Calculated properties

At the HISS level, VMo (#227) shows a DOS within ~0.4 eV of EF of 0.761 states/eV per atom.
According to PET-OMat-S (machine-learned potential), Ga10AlInSb8As4 (#1) has an average volume per atom of 28.3 Å^3/atom.
At the GGA-PBEsol level, the neutral Ge_i defect in Zn3In2Ge3N8 (#35) (32-atom supercell, referenced to the pure elements) shows a formation energy E_f of 3.28 eV.
According to GGA-PBEsol, a neutral Ba interstitial in BaScAsO5 (C2/c) (32-atom cell) has a calculated widest DOS gap near the Fermi level EF of 2.409 eV and a calculated electronic gap between occupied and empty levels of 2.409 eV.
According to r²SCAN, Pd3Ag (#65) has a DOS within ~0.4 eV of EF of 1.023 states/eV per atom.
According to GGA-PBEsol, the (010) surface of HfNbN2 (Pbcm) (10.5 Å film) has a DOS within ~0.2 eV of EF of 0.368 states/eV per atom.
At the PET-OMAD-S (machine-learned potential) level, Cu4Al2InBS8 (#5) shows a transverse sound velocity vt of the polycrystalline aggregate of 2.885 km/s and a θD from elastic constants of 370.6 K.
At the GGA-PBEsol level, the (101) surface plane of Ba3Y2O6 (#139) (film 4.3 angstroms in thickness) shows an E_vac − E_VBM of 4.00 eV.